Q: What does PBEsol give for orthorhombic Hf3TaNi2 (Fmm2, No. 42)?
A: The theoretical bandgap is 0.00 eV.

In experiments on Zr3Al (Pm-3m), the band gap is 0 eV (a metal, no gap).
Q: What does HSE06 give for orthorhombic Zr3Al (Pmmn, No. 59)?
A: The theoretical bandgap is 0.00 eV.

Task: estimate the HSE06 result for tetragonal Rb2NaInF6 (I4/m, No. 87) (+1.2% (110) biaxial strain).
Answer: theoretical bandgap 7.68 eV

Task: estimate the HISS result for rhombohedral Cu4Ni2Sn3Sb3 (R32, No. 155) (+2% (11-20) biaxial strain).
Answer: theoretical bandgap 0.00 eV

Task: estimate the HSE06 result for chalcopyrite BeSiN2 (I-42d, No. 122).
Answer: theoretical bandgap 4.89 eV

Q: What does DSH give for rhombohedral Li3SbS3Te (R3m, No. 160)?
A: The theoretical bandgap is 3.86 eV.

Task: estimate the r2SCAN result for cubic Mg6Bi2N (Fm-3m, No. 225).
Answer: theoretical bandgap 0.00 eV

Task: estimate the GW (G0W0 from HSE06) result for BaSnTeO6 (P-6c2) (on the lattice of BaGeTeO6).
Answer: theoretical bandgap 6.43 eV

Task: estimate the PBEsol+SOC result for tetragonal Ti2FeIr2NiAl2 (P-4m2, No. 115).
Answer: theoretical bandgap 0.00 eV

Q: What does HSE06 give for trigonal Si7Ge9 (P3m1, No. 156) (+2.4% axial strain along [0001] at fixed cross-section)?
A: The theoretical bandgap is 0.66 eV.

Task: estimate the HSE06 result for Nb2CrMn (Fm-3m) (+2% uniaxial strain along [001]).
Answer: theoretical bandgap 0.00 eV

Measurements on unstrained BaTiO3 (perovskite, P4mm) find a band gap of 3.3 eV (approximate).
Q: What does PBEsol give for orthorhombic BaTiO3 (+1.5% [001]/[010] shear strain)?
A: The theoretical bandgap is 2.07 eV.

Task: estimate the HSE06 result for triclinic MgGa2S3Se (P1, No. 1).
Answer: theoretical bandgap 3.57 eV

Task: estimate the LDA result for rhombohedral Hg4CdS5 (R3m, No. 160).
Answer: theoretical bandgap 0.00 eV

Q: What does r2SCAN+SOC give for orthorhombic Al3BP4 (Pmm2, No. 25)?
A: The theoretical bandgap is 1.28 eV.

Q: What does HSE12 give for cubic ZrPd2Ga (Fm-3m, No. 225)?
A: The theoretical bandgap is 0.00 eV.

Task: estimate the SCAN+rVV10 result for rhombohedral MgHgO2 (R-3m, No. 166) (ε_[1-100] = +1%, uniaxial).
Answer: theoretical bandgap 2.19 eV

Q: What does HSE06 give for cubic Y2AgSi (Fm-3m, No. 225)?
A: The theoretical bandgap is 0.00 eV.

Q: What does HSE06 give for hexagonal Hf5TiS6 (P-62m, No. 189)?
A: The theoretical bandgap is 0.00 eV.

Q: What does r2SCAN give for tetragonal FePtNi2 (P4/mmm, No. 123)?
A: The theoretical bandgap is 0.00 eV.

Q: What does vdW-DF3-opt1 give for hexagonal Ti2Se (P63/mmc, No. 194) (lattice parameters set to Zr2Se values)?
A: The theoretical bandgap is 0.00 eV.

Q: What does SOGGA give for tetragonal Ca2IrZnC (P4/mmm, No. 123)?
A: The theoretical bandgap is 0.00 eV.

Task: estimate the GW (G0W0 from PBE) result for tetragonal ScAlN2 (P-4m2, No. 115).
Answer: theoretical bandgap 3.15 eV

Task: estimate the HISS+SOC result for YPt4CuGa2 (P4/mmm) (on the lattice of YRh4CuGa2).
Answer: theoretical bandgap 0.00 eV

Q: What does PBEsol+SOC give for hexagonal AlTiSiN (P63mc, No. 186)?
A: The theoretical bandgap is 0.00 eV.

Task: estimate the AM05 result for monoclinic Ba2SrCaS4 (P2/m, No. 10).
Answer: theoretical bandgap 2.08 eV

Q: What does HSE06 give for Mg2NbO3 (C2/m) (on the lattice of Mg2VO3) (remark: doubtful: a missing or small moment may come from starting with too little spin, or none)?
A: The theoretical bandgap is 0.00 eV.

Q: What does HSE06 give for CsNa2Au3Bi2 (R-3m)?
A: The theoretical bandgap is 0.53 eV.

Task: estimate the revTPSS result for cubic ScAlRu2 (Fm-3m, No. 225).
Answer: theoretical bandgap 0.00 eV

Task: estimate the LDA result for hexagonal Sc3RuGa3Ge2 (P-62m, No. 189).
Answer: theoretical bandgap 0.00 eV

Q: What does HSE06 give for orthorhombic TaIr (Pnma, No. 62)?
A: The theoretical bandgap is 0.00 eV.

When Ga0.5In0.5P (alloy, F-43m) is measured, the band gap is 1.98 eV.
Task: estimate the HISS result for InGaP2 (Pmn21).
Answer: theoretical bandgap 2.05 eV